{"compound": "Mg₆Se₅S", "space_group": "C2/m, no. 12", "method": "r2SCAN", "r2SCAN-BTE phonon thermal conductivity at room temperature, maximised over all directions [W/mK]": 5.71}
{"compound": "CaZn₂P₂", "space_group": "P3̄m1, no. 164", "method": "r2SCAN", "bulk modulus B0 [GPa]": 74}
{"compound": "W₂O₃I₄", "space_group": "C2/m, no. 12", "method": "r2SCAN+D4", "remark": "the magnetic order is undecided", "maximum atomic magnetic moment μ_max [μB]": 0.05, "magnetization [T]": 0.01, "magnitude of the spin polarisation of the Fermi-level density of states [%]": 3, "ferromagnetic stabilization energy relative to the lowest competing magnetic order [meV per magnetic atom]": -5}
{"compound": "gamma TiAl", "system": "(110)-oriented surface", "method": "r2SCAN", "electron work function [eV]": 3.98}
{"compound": "MgGa2", "space_group": "P6/mmm", "method": "r2SCAN", "formation enthalpy [eV atom⁻¹]": -0.09, "measured": "MgGa2 (phase not stated): formation enthalpy -34.2 kJ/mol (referred to solid Mg and solid Ga)"}
{"compound": "β-NaVO3", "space_group": "Pnma", "method": "r2SCAN", "density [g cm⁻³]": 2.96, "E_hull (compound itself excluded from the hull) [meV atom⁻¹]": 10, "cohesive energy per atom [eV atom⁻¹]": 5.35, "measured": "density 2.877 g/cm³ (β, metamunirite, synthetic, specific gravity)"}
{"compound": "NaScSnO₄", "space_group": "Pmc2₁, no. 26", "method": "HSEsol", "calculated Eg (direct) [eV]": 4.74, "bandgap calculated with spin–orbit coupling (SOC) [eV]": 4.62, "density [g cm⁻³]": 5.11, "E_hull (compound itself excluded from the hull) [meV atom⁻¹]": 7}
{"compound": "TaRhP", "space_group": "Pnma", "method": "r2SCAN", "volume [Å3/atom]": 14.1}
{"compound": "Cu2InGaTe4", "space_group": "I-4", "system": "temperature: 600, bands: hse06, carriers: holes, doping: 19", "method": "perturbation theory (r2SCAN)", "electronic contribution to the dielectric constant as entered in AMSET": 11.6}
{"compound": "CdSnGeAsP", "space_group": "P1, no. 1", "system": "(031̄)-oriented surface", "method": "r2SCAN", "specific surface energy [J/m²]": 0.69}
{"compound": "MgHfN2", "space_group": "R-3m", "method": "r2SCAN", "net magnetic moment μ [μB/atom]": 0.00}
{"compound": "Mg4TeS3", "space_group": "Pm-3m", "method": "Boltzmann equation in r2SCAN", "average frequency-normalised phonon linewidth at room temperature (Boltzmann transport, r2SCAN) [%]": 35.78}